transition-state theory on rev-vdW-DF2//r2SCAN+rVV10 predicts that the reaction C4H9S* → C4H9* + S* at a full inhibitor layer of butanethiol (bound by BuSH → C4H9S* + ½ H2; 6.5 per nm²) on bare NiAl(110) (0.92 nm² cell) (remark: r2SCAN+rVV10 missed its lab check on layers' densities and losses; with estimated vibrations) has a Arrhenius activation energy of the forward reaction (250 °C) of 0.91 eV, a log10 of the rate constant of the forward reaction in s⁻¹ (250 °C) of 4.4 and a log10 of the forward rate per site in s⁻¹, ignoring the reverse reaction (250 °C) of 4.4.

transition-state theory on HSE06-D3(BJ)//r2SCAN+rVV10 predicts that the reaction C10H23OSi* + H* → C10H24OSi at a full inhibitor layer of (dimethylamino)dimethyl(octyl)silane (bound by SiMe2(nOct)(NMe2) + H* → SiC10H23* + C2H7N; 2.8 per nm²) on OH-terminated amorphous SiO2 (4.1 OH nm⁻²) (1.45 nm² cell) (remark: r2SCAN+rVV10 missed its lab check on layers' densities and losses; a higher saddle may lie on the way; an unconfirmed saddle; one patch of a glass that a learned potential made; the slab has a lower form; with estimated vibrations) has a Arrhenius activation energy of the forward reaction (250 °C) of 1.85 eV, a log10 of the rate constant of the forward reaction in s⁻¹ (250 °C) of -4.3 and a log10 of the reverse rate constant in s⁻¹ (250 °C) of 12.6.

transition-state theory on HSE06-D3(BJ)//r2SCAN+rVV10 gives the reaction C3H9OSi* + H* → C3H10OSi at a full inhibitor layer of (dimethylamino)trimethylsilane (bound by SiMe3(NMe2) + H* → SiC3H9* + C2H7N; 3.1 per nm²) on monoclinic HfO2(-111) hydroxylated to 2.3 OH/nm² at terminal sites and 2.3 OH/nm² at bridging sites (1.31 nm² cell) (remark: r2SCAN+rVV10 missed its lab check on layers' densities and losses; a lower path may exist) a Arrhenius activation energy of the forward reaction (250 °C) of 0.97 eV, a log10 of the rate constant of the forward reaction in s⁻¹ (250 °C) of 4.1 and a log10 of the reverse rate constant in s⁻¹ (250 °C) of 10.2.

transition-state theory on optB88-vdW//r2SCAN+rVV10 predicts that the reaction C9H22NO3Si* → C9H20O3Si + NH2* at a full inhibitor layer of (3-aminopropyl)triethoxysilane (bound by APTES → SiC9H22NO3* + H*; 1.7 per nm²) on a-Si3N4 with an areal density of 4.3 per nm² for NH2 and 4.3 per nm² for NH (1.16 nm² cell) (remark: r2SCAN+rVV10 missed its lab check on layers' densities and losses; its edge-sharing tetrahedra may be unusually reactive; one patch of a glass that a learned potential made; the slab has a lower form) has a Arrhenius activation energy of the forward reaction (250 °C) of 2.68 eV, a log10 of the rate constant of the forward reaction in s⁻¹ (250 °C) of -13.3, a log10 of the reverse rate constant in s⁻¹ (250 °C) of -10.9, a Arrhenius activation energy of desorption of the gaseous product (250 °C) of 1.44 eV and a log10 of the rate constant of desorption of the gaseous product in s⁻¹ (250 °C) of 5.8.

transition-state theory on rev-vdW-DF2//r2SCAN+rVV10 gives the reaction C5H14NSi* → CH2* + C4H12NSi* at a full inhibitor layer of (dimethylamino)trimethylsilane (bound by SiMe3(NMe2) → SiC5H14N* + ½ H2; 2.2 per nm²) on bare Ru(10-10) (0.92 nm² cell) (remark: r2SCAN+rVV10 missed its lab check on layers' densities and losses; its electronic state is in doubt; r2SCAN+rVV10's magnetism here may be an artefact; with estimated vibrations) a Arrhenius activation energy of the forward reaction (250 °C) of 0.23 eV, a log10 of the rate constant of the forward reaction in s⁻¹ (250 °C) of 10.3 and a log10 of the forward rate per site in s⁻¹, ignoring the reverse reaction (250 °C) of 10.3.

transition-state theory on r2SCAN+rVV10 predicts that the reaction 2 PC8H18O3* → PC8H18O2* + PC8H17O3* + HO* at a full inhibitor layer of octylphosphonic acid (bound by OctPO3H2 → PC8H18O3* + ½ H2; 5.4 per nm²) on bare Cu(111) (1.48 nm² cell) (remark: this method missed its lab check on layers' densities and losses; a lower path may exist; other bonds change too; with estimated vibrations) has a Arrhenius activation energy of the forward reaction (250 °C) of 2.59 eV, a log10 of the prefactor of the forward reaction in s⁻¹ (250 °C) of 13.4, a log10 of the rate constant of the forward reaction in s⁻¹ (250 °C) of -11.5 and a log10 of the forward rate per site in s⁻¹, ignoring the reverse reaction (250 °C) of -11.5.

transition-state theory on optB88-vdW//r2SCAN+rVV10 gives the reaction C2H5O* → C2H4O + H* at a full inhibitor layer of ethanol (bound by EtOH → C2H5O* + ½ H2; 5.4 per nm²) on clean Co(0001) (1.47 nm² cell) (remark: r2SCAN+rVV10 missed its lab check on layers' densities and losses) a Arrhenius activation energy of the forward reaction (250 °C) of 0.93 eV, a log10 of the rate constant of the forward reaction in s⁻¹ (250 °C) of 4.2 and a log10 of the reverse rate constant in s⁻¹ (250 °C) of 10.9.

transition-state theory on rev-vdW-DF2//r2SCAN+rVV10 predicts that the reaction C8H17S* → C8H17* + S* at a full inhibitor layer of 1-octanethiol (bound by OctSH → C8H17S* + ½ H2; 6.1 per nm²) on clean W(110) (1.48 nm² cell) (remark: r2SCAN+rVV10 missed its lab check on layers' densities and losses; with estimated vibrations) has a Arrhenius activation energy of the forward reaction (250 °C) of 0.59 eV, a log10 of the rate constant of the forward reaction in s⁻¹ (250 °C) of 7.4 and a log10 of the forward rate per site in s⁻¹, ignoring the reverse reaction (250 °C) of 7.4.